[DFT (r2SCAN)] LiPt₂Zn (Fm3̄m), (1 1 0)-oriented surface: surface energy per unit area = 1.52 J m⁻²
[DFT (r2SCAN)] Be2ZnP6 (P-1): bulk modulus = 86 GPa
[r2SCANh] In₁₅IrMo₈O₄₈ (Fmm2): theoretical band gap = 0.96 eV
[r2SCAN+rVV10] Mg₂₂SnTe₂₄ (Amm2), Ag interstitial (Agᵢ) (remark: may include the filling of a band): E_b of one added Ag atom = 0.09 eV
[r2SCAN+rVV10] PtZrSbS₄Br₃ (P1̄): atomic volume = 26.8 Å³/atom
[DFT (r2SCAN)] Ba₄Sr₃LaIr₄Ta₄O₂₄ (P4̄3m), (1 1 0)-oriented surface: surface energy per unit area = 1.16 J m⁻²
[G0W0 from r2SCAN (with r2SCAN's spin-orbit coupling added)] Bi₃SbS₆ (P2₁/m): theoretical spin-orbit-corrected G0W0 minimum direct gap = 1.38 eV, theoretical G₀W₀+SOC gap difference E_g(direct) − E_g(fundamental) = 0.10 eV
[DFT (r2SCAN)] Sc₉Sb₃N₈ (P3̄m1): theoretical band gap = 0.00 eV
[DFT (r2SCAN)] AlCrO₃ (R3̄), (21̄1̄3)-oriented surface: surface energy per unit area = 2.05 J m⁻²
[DFT (r2SCAN)] TaW3B4 (Cm), (112) surface (remark: on the TaWB2 side of (112), with the saddle 0.12 eV below the gas): r2SCAN E_act for surface dissociation of NH₃ (gas-phase initial state) = 0.00 eV
[DFT (LDA)] BeAl₂SiO₆ (Pna2₁), compare: mixture: theoretical E_g (LDA) = 6.26 eV
[DFT (r2SCAN)] SrRh₂Ge₂ (I4/mmm): atomic volume = 19.1 Å³/atom
[r2SCAN+rVV10] thallium(I) trithiocarbonate (C2/c), (0 1 0)-oriented surface: surface energy per unit area = 0.30 J m⁻²
[DFT (r2SCAN)] Ca2HfZrO6 (R3): electronic dielectric constant = 3.76, lowest optical phonon frequency at Γ = 143 cm-1, highest Γ-point phonon frequency including LO–TO splitting = 685 cm-1
[DFT (r2SCAN)] OsSeS (Pmn2₁): density = 9.79 g cm⁻³, energy relative to the most stable decomposition products = 39 meV atom⁻¹, E_coh = 4.85 eV atom⁻¹
[r2SCAN+rVV10] SrBi2O6 (P-31m): G-modulus = 39 GPa, modulus of elasticity = 101 GPa
[DFT (r2SCAN)] CaPd₇ (P6₃/mmc): E_f = -0.27 eV atom⁻¹
[DFT (r2SCAN)] MgBe3Te4 (I-42m): theoretical band gap = 2.44 eV
[DFT (r2SCAN)] SrMgSi₄O₁₀ (P4/ncc): atomic volume = 13.5 Å³/atom
[DFT (r2SCAN)] barium metatantalate (P6₃/mcm): ε_s = 14.4 [expt.: BaTa2O6 (phase not stated): static permittivity = 22 (film)]
[DFT (r2SCAN)] MnCo₅Ga₆ (Immm): E_f = -0.17 eV atom⁻¹
[DFT (r2SCAN)] Ge₉Sb₂ (Pmma): density = 5.30 g cm⁻³, energy relative to the most stable decomposition products = 42 meV atom⁻¹, E_coh = 3.60 eV atom⁻¹, electronic DOS g(E_F) = 0.03 per eV per atom
[DFT (r2SCAN)] ZnTaSi₂N₄ (P6̄m2): net spin moment = 0.00 μ_B/atom
[DFT (r2SCAN)] lutetium oxyhydride (F4̄3m), neutral vacant Lu site (Va_Lu): total magnetic moment difference (cell with one vacancy minus perfect cell) = 0.00 μ_B